DFT-PBEsol run on Ca2Mg3La (P4/mmm) finished: density of states within about 0.2 eV of the Fermi level = 1.014 states/eV per atom